| formula | symmetry | theory | volume [Å³ per atom] |
|---|---|---|---|
| Zn₄Al₃InN₄O₄ | P1 | r2SCAN | 11.7 |